DFT results

DFT-HSE06 run on BaPd5 in P6/mmm, Ag_Pd center (6-fold site), 1/30 substitution finished: energy of substitution = 0.04 eV
DFT-PBEsol run on (001) RhNi4Cu4 surface in I4/mmm, 3.5 Å thick film finished: WF = 4.98 eV
r2SCAN+rVV10 run on TiRh4Al3 in P4/mmm, neutral Ti-on-Al antisite (site 2 of 3), 32-atom cell finished: electronic density of states near the Fermi level (within about 0.4 eV) = 0.581 states/eV per atom
HISS run on TiTaAl4 in I-4m2 finished: electronic density of states near the Fermi level (within about 0.4 eV) = 0.360 states/eV per atom
DFT-r2SCAN run on ScAl2N3 in I-4m2, Si_Al center, 1/10 substitution (remark: doubtful) finished: net μ_spin per cell = 0.404 μB, largest atomic spin magnetic moment = 0.025 μB
DFT-HSE06 run on (100) TiCuGeSi surface in P4/nmm, 9.0 Å thick film finished: electronic density of states near the Fermi level (within about 0.2 eV) = 0.478 states/eV per atom
r2SCAN+SOC run on (101) SrRhGa surface in P4/nmm, 3.7 Å thick film finished: WF = 3.17 eV
DFT-PBEsol run on TaW6 in R-3 finished: bulk modulus K = 308 GPa
DFT-r2SCAN run on HfNi4Si2 in P4_2/mnm, Sn_Si center, 1/8 substitution finished: electronic density of states near the Fermi level (within about 0.4 eV) = 0.713 states/eV per atom
DFT-r2SCAN run on LaPt4Zn in Cmmm, Al_Zn center, 1/6 substitution finished: energy of substitution = -1.21 eV
DFT-PBEsol run on chalcopyrite zinc tin arsenide, Te_Zn center, 1/8 substitution (remark: doubtful) finished: energy of substitution = 2.88 eV
SevenNet-0 (machine-learned potential) run on ScIn2AlN4 in P3m1, neutral Sc_In center (site 1 of 2), 32-site supercell, all Δμ = 0 relative to the elemental phases finished: E_f = -3.50 eV
WC run on (11-20) InAlAsSb surface in P3m1, 6.5 Å thick film finished: calculated band gap = 0.69 eV
DFT-HSE06 run on Sr4As2Te in Fd-3m, Ba_Sr center, doped with 12.5% barium finished: calculated largest eigenvalue gap in the neighborhood of the Fermi level = 1.850 eV, calculated ε(lowest unoccupied) − ε(highest occupied) = 1.850 eV
N12-SX run on BaMg3 in Fm-3m finished: electronic density of states near the Fermi level (within about 0.2 eV) = 0.639 states/eV per atom
DFT (LDA) run on CsRbZn2P2 in P-3m1 (remark: doubtful: it includes the strain energy of another functional's geometry) finished: ΔE_f = -0.43 eV per atom
PBEsol+DMFT run on Mn2IrCo3Ga2 in P-4m2, neutral Ga_Ir center, 32 atoms per supercell finished: largest long-lived d-shell local moment in the paramagnetic state = 3.386 μB, instantaneous d-shell moment (maximum over sites) = 3.579 μB
DFT-PBEsol run on Ti8Co3Ag in P4/mmm finished: length of lattice vector a = 2.943 angstrom, lattice constant c = 20.07 angstrom
DFT-r2SCAN run on MnCo3 in R-3m, (0001) surface, 15.8 Å film finished: electronic density of states near the Fermi level (within about 0.2 eV) = 1.019 states/eV per atom, DOS spin polarization near E_F = -55.54 %
PET-MAD-S 1.6 (machine-learned potential) run on In5GaAs2Sb4 in Cm finished: V/N = 31.6 Å³ per atom
DFT-HSE06 run on Ni3AlAg2Cu9 in Cm (remark: doubtful: it includes the strain energy of another functional's geometry) finished: mixing enthalpy with respect to R3m NiAgCu3 and R3m NiAlCu3 = -23.50 meV/atom
DFT-r2SCAN run on (110) MgTaIrZn surface in F-43m, 8.9 Å thick film finished: ⟨d_NN⟩ = 2.626 angstrom, film thickness (nucleus to nucleus) = 7.345 angstrom, smallest interatomic separation = 2.545 angstrom
r2SCAN+D3(BJ) run on Sn3Pt2S10 in C2/m finished: length of lattice vector a = 13.30 angstrom, unit-cell parameter b = 3.607 angstrom, lattice constant c = 13.66 angstrom, ρ_calc = 5.420 g/cm³, ⟨d_NN⟩ = 2.466 angstrom, cell angle beta (conventional cell) = 93.69 degrees
r2SCAN+D3(BJ) run on Mo2ReSSe5 in Cm, 2D form, 2-layer finished: WF = 4.07 eV